{"compound": "monoclinic Sc2FeSiGe", "space_group": "#12", "method": "HSE12s", "average volume per atom [A^3/atom]": 16}
{"compound": "cubic HfCu2In", "space_group": "#225", "method": "PBEsol", "average volume per atom [A^3/atom]": 16}
{"compound": "orthorhombic Nb3V5", "space_group": "#65", "method": "PET-OMat-S (machine-learned potential)", "average volume per atom [A^3/atom]": 15}
{"compound": "CaBiS2Br", "space_group": "C2/m", "method": "HSE06", "average volume per atom [A^3/atom]": 28}